{"compound": "orthorhombic Al6Pd2CaSr", "space_group": "Amm2", "method": "PET-OMat-S (machine-learned potential)", "mean atomic volume [Å³/atom]": 20.6}
{"compound": "tetragonal LiKSe", "space_group": "P4/nmm", "method": "WC", "calculated smallest direct gap [eV]": 2.615}
{"compound": "BaPdF5", "space_group": "Immm", "system": "+0.5% biaxial strain in the (001) plane", "method": "DFT-PBEsol", "electronic density of states near the Fermi level (within about 0.2 eV) [states/eV per atom]": 0.087, "strain-induced change in total energy [meV atom⁻¹]": 0.416, "average in-plane stress (σxx + σyy)/2 (tensile > 0) [GPa]": 0.799}
{"compound": "perovskite potassium trifluoronickelate", "space_group": "Pm-3m", "system": "+0.75% biaxial strain in the (001) plane", "method": "WC", "net magnetization [μB/atom]": 0.00}
{"compound": "monoclinic Al2NiCo3", "space_group": "Cm", "system": "-0.8% biaxial strain in the (100) plane", "method": "PBEsol+DMFT", "largest persistent d-electron local moment in the paramagnet [μB]": 0.563, "largest instantaneous d-shell magnetic moment [μB]": 1.515, "ratio of the quasiparticle effective mass to the band mass": 1.808}
{"compound": "monoclinic Al2Zr6PN", "space_group": "C2/m", "method": "PET-OMat-S (machine-learned potential)", "VRH shear modulus G [GPa]": 61.68, "Young's modulus (Voigt–Reuss–Hill average) [GPa]": 156.6, "VRH Poisson's ratio": 0.270, "vL (polycrystal) [km s⁻¹]": 5.895, "polycrystalline transverse sound velocity [km s⁻¹]": 3.312, "Debye temperature from elastic constants [K]": 410.6}
{"compound": "PtCo4Ni3", "space_group": "Pmm2", "method": "DFT-PBEsol", "remark": "without LO-TO splitting", "highest-frequency Γ mode without LO–TO splitting [cm⁻¹]": 276}
{"compound": "MgCd3Zn2Se6", "space_group": "Cm", "system": "-1.5% biaxial strain in the (001) plane", "method": "sX-LDA", "calculated Eg [eV]": 1.69}
{"compound": "MgSnSe2", "space_group": "P4/mmm", "method": "DFT-PBEsol", "formation energy [eV atom⁻¹]": -0.78}
{"compound": "hexagonal Zn4AuHf", "space_group": "P6/mmm", "system": "-2.4% uniaxial strain along [0001]", "method": "HSE12", "electronic density of states near the Fermi level (within about 0.2 eV) [states/eV per atom]": 0.260}
{"compound": "tetragonal PbGaV4", "space_group": "P4/mmm", "method": "PET-MAD-S 1.6 (machine-learned potential)", "elastic stiffness coefficient c44 [GPa]": 83.87, "VRH Poisson's ratio": 0.299, "vL (polycrystal) [km s⁻¹]": 5.053, "polycrystalline transverse sound velocity [km s⁻¹]": 2.703, "Debye temperature from elastic constants [K]": 362.7}
{"compound": "C4Cl6", "space_group": "C2/m", "method": "r²SCAN+D3(BJ)", "ρ_calc [g/cm^3]": 1.698, "average nearest-neighbor distance [Å]": 1.600, "unit cell dimension c [Å]": 5.681, "mean first-shell distance ⟨R⟩ for the Cl site [Å]": 1.786}
{"compound": "Ag7Cu", "space_group": "R-3m", "method": "PET-OMat-S (machine-learned potential)", "minimum optical phonon frequency ω_min at the Γ point (imaginary modes negative) [cm⁻¹]": 23.29}
{"compound": "tetragonal SnGa4Sb2Se", "space_group": "I-42m", "method": "MACE-MPA-0 (machine-learned potential)", "remark": "without LO-TO splitting", "highest-frequency Γ mode without LO–TO splitting [cm⁻¹]": 197}
{"compound": "tetragonal zinc monoselenide (ZnSe)", "space_group": "P42/mnm", "system": "+1.5% biaxial strain in the (100) plane, other dimensions held", "method": "DFT (r2SCAN)", "calculated Eg [eV]": 1.83, "experiment": "unstrained ZnSe (cubic, F-43m): band gap = 2.6 eV"}
{"compound": "tetragonal Zn5Hg2S7", "space_group": "I-4m2", "method": "DFT-PBEsol", "elastic stiffness coefficient c33 [GPa]": 98.75, "elastic stiffness coefficient c44 [GPa]": 36.65, "VRH Poisson's ratio": 0.335, "vL (polycrystal) [km s⁻¹]": 4.487, "polycrystalline transverse sound velocity [km s⁻¹]": 2.238, "Debye temperature from elastic constants [K]": 271.8}